First-principles data

180° domain wall parallel to (10-10) in Al0.583Y0.417N (wurtzite, P6_3mc), zigzag-type IDB*, one random solid-solution snapshot, N = 216 sites
functional: PBEsol on r2SCAN+rVV10 geometries
remark: not checked against measurements; the walls aren't all flat
wall energy: 93 mJ/m²
mean barrier for the wall to move one step, held flat: 228 mJ/m²

the 180° domain wall on (11-20) in wurtzite Al0.958Sc0.042N, the armchair inversion boundary, one random arrangement of 240 sites
functional: PBEsol on r2SCAN+rVV10 geometries
remark: not checked against measurements
wall energy: 277 mJ/m²
mean barrier for the wall to move one step, held flat: 267 mJ/m²

180° polarization domain wall on the (010) plane of orthorhombic HfO2 (space group No. 29, Pca2_1), with the tetragonal pattern reversed and the polar layers shifted by half a cell, at -1% biaxial strain across the polar axis
functional: HSE06 on r2SCAN+rVV10 geometries
remark: not checked against measurements; the cell's two walls differ; a lower form on the path isn't counted
wall energy: 336.6 mJ/m²
barrier for the whole wall to move one step (with oxygen staying in its cation tetrahedron): 492.3 mJ/m²

the 180° domain wall on (10-10) in wurtzite SiC, the zigzag inversion boundary IDB*, at -2% biaxial strain across the polar axis
functional: LDA on r2SCAN+rVV10 geometries
remark: not checked against measurements
wall energy: 547.2 mJ/m²
barrier for the whole wall to move one step: 1072.4 mJ/m²